1. SiC (Amm2), neutral C vacancy (next to 4 Si), 48-atom cell, C-rich: r²SCAN+rVV10 formation enthalpy 2.10 eV